* InLi2Sn (P4/mmm, #123): r2SCAN+rVV10 theoretical bandgap energy 0.0 eV
* Ge4SSeTe2 (Cm, #8): rev-vdW-DF2 net spin moment 0.0 μB per atom
* MgPdSn (Pnma, #62): r²SCAN ΔEf -0.5 eV atom⁻¹
* Ca3H4O5 (R-3m, #166): r2SCAN+rVV10 net spin moment 0.0 μB per atom